First-principles data

| Compound | Case | Method | Remark | Result |
|---|---|---|---|---|
| β-Si3N4(0001) slab with 6.0 NH2 and 6.0 NH surface sites per nm² | reaction N-WF3(NH2)2* + NH3 → N-WF2(NH2)3* + HF (co-reactant's ligand exchange; following N-H* + WF6 → N-WF5* + HF and then N-WF5* + NH3 → N-WF4(NH2)* + HF and then N-WF4(NH2)* + NH3 → N-WF3(NH2)2* + HF; the grafted W is bonded to one N of the surface; one surface proton has also moved), lateral cell size 1.50 nm² | transition-state theory on r²SCAN+rVV10 | this method missed its lab check on barriers; a higher saddle may lie on the way; the products lie above the transition state | base-10 logarithm of the forward reaction rate (s⁻¹ per vacant site) for the gaseous reactant at 1 Torr and 100 °C -3.5; base-10 logarithm of the forward reaction rate (s⁻¹ per vacant site) for the gaseous reactant at 1 Torr and 200 °C -2.1; base-10 logarithm of the forward reaction rate (s⁻¹ per vacant site) for the gaseous reactant at 1 Torr and 300 °C -1.2; base-10 logarithm of the forward reaction rate (s⁻¹ per vacant site) for the gaseous reactant at 1 Torr and 400 °C -0.5 |
| (101) face of α-cristobalite (SiO2) bearing 4.9 single silanols (≡Si–OH) per square nanometre | reaction O-Zr(NEtMe)3* + NH2 → O-Zr(NEtMe)2(NMeCHMe)* + NH3 (hydrogen abstraction by a radical; following O-H* + Zr(NEtMe)4 → O-Zr(NEtMe)3* + HNEtMe; the grafted Zr is bonded to one O and one OH of the surface), lateral cell size 1.63 nm² | transition-state theory on HSE06-D3(BJ)//r²SCAN+rVV10 | not checked against measurements; depends by tenths of an eV on whether the radical is hydrogen-bonded; depends on whether the radical takes a hydrogen bond; the saddle may be that of another motion | base-10 logarithm of the forward reaction rate (s⁻¹ per vacant site) for the gaseous reactant at 1 Torr and 100 °C 4.1; base-10 logarithm of the forward reaction rate (s⁻¹ per vacant site) for the gaseous reactant at 1 Torr and 200 °C 4.0; base-10 logarithm of the forward reaction rate (s⁻¹ per vacant site) for the gaseous reactant at 1 Torr and 300 °C 3.9; base-10 logarithm of the forward reaction rate (s⁻¹ per vacant site) for the gaseous reactant at 1 Torr and 400 °C 3.9 |
| Ge(100)-(2×1) with 0.5 ML OH and 0.5 ML H, one of each per dimer, every OH on the same side of the dimer row | reaction O-H* + Si2Cl6 → O-Si(SiCl3)Cl2* + HCl (first ligand exchange; SiCl3 = trichlorosilyl), lateral cell area of 1.28 nm² | transition-state theory on r²SCAN+rVV10 | this method missed its lab check on barriers; a barrierless path may exist; a lower path may exist | log₁₀ of the rate of crossing the barrier from the gas, per free site, in s⁻¹, at p = 1 Torr and T = 200 °C 3.7; log₁₀ of the rate of crossing the barrier from the gas, per free site, in s⁻¹, at p = 1 Torr and T = 300 °C 3.0; log₁₀ of the rate of crossing the barrier from the gas, per free site, in s⁻¹, at p = 1 Torr and T = 400 °C 2.5; log10 of the rate constant in s⁻¹ from the adsorbed state at 100 °C 8.4; log10 of the rate constant in s⁻¹ from the adsorbed state at 200 °C 9.2; log10 of the rate constant in s⁻¹ from the adsorbed state at 300 °C 9.7 |
| Si(110) whose top-layer Si atoms each carry one H | etch step (*Si)(*SiH)2SiI + I(g) → (*SiH)2SiI2 + *Si• (I• breaking the Si-Si back bond), A = 1.25 nm² per surface cell | transition-state theory on HSE06-D3(BJ)//r²SCAN+rVV10 with a CCSD(T) cluster correction | this method missed its lab check on barriers; semilocal DFT tends to lower or remove radicals' barriers; without the halogen atom's spin-orbit coupling | log10 of the rate per vacant site in s⁻¹ for barrier crossing from the gas phase, 1 Torr and 25 °C -3.8; log10 of the rate per vacant site in s⁻¹ for barrier crossing from the gas phase, 1 Torr and 250 °C -0.3; log10 of the rate per vacant site in s⁻¹ for barrier crossing from the gas phase, 1 Torr and 600 °C 1.6 |
| hydroxylated (001) surface of anatase TiO2, bearing 4.7 terminal OH groups per square nanometre | reaction O-H* + TiBr4 → O-TiBr3* + HBr (first ligand exchange), lateral cell area of 1.28 nm² | transition-state theory on HSE06-D3(BJ)//r²SCAN+rVV10 | r2SCAN+rVV10 missed its lab check on barriers; a lower path may exist | log₁₀ of the rate of crossing the barrier from the gas, per free site, in s⁻¹, at p = 1 Torr and T = 300 °C 2.1; log₁₀ of the rate of crossing the barrier from the gas, per free site, in s⁻¹, at p = 1 Torr and T = 400 °C 1.9 |
| hydroxylated monoclinic-phase HfO2(-111) slab with 2.3 on-top OH, 2.3 bridging OH and 2.3 H2O per nm² | reaction O-H* + InMe3 → O-InMe2* + CH4 (first ligand exchange), lateral cell area of 1.31 nm² | transition-state theory on HSE06-D3(BJ)//r²SCAN+rVV10 | r2SCAN+rVV10 missed its lab check on barriers | log₁₀ of the rate of crossing the barrier from the gas, per free site, in s⁻¹, at p = 1 Torr and T = 300 °C 3.9; log₁₀ of the rate of crossing the barrier from the gas, per free site, in s⁻¹, at p = 1 Torr and T = 400 °C 3.3 |